{"compound": "SiH3N(C(CH3)(NCH3))(CH3) adsorbed on Cu(111)", "method": "rev-vdW-DF2", "remark": "some starts fell apart, so it may be short-lived", "nearest-neighbour N_ads–Cu_surf distance [angstrom]": 2.08, "nearest-neighbour Si_ads–Cu_surf distance [angstrom]": 2.33, "nearest-neighbour H_ads–Cu_surf distance [angstrom]": 1.65, "longest C–N bond in the adsorbed species [angstrom]": 1.47, "d(C–C) in the adsorbate [angstrom]": 1.51, "N–Si bond distance in the adsorbate [angstrom]": 1.82}